DFT results

B impurity at the Σ7 (21-30)[0001] symmetric tilt grain boundary in hexagonal close-packed Ru, site of lowest segregation energy, one solute atom per 0.61 nm² / r²SCAN / shortest B-Ru distance from the solute: 2.01 Å / Bader charge of the B solute: -0.09 e / Voronoi volume of the B solute: 10.2 Å³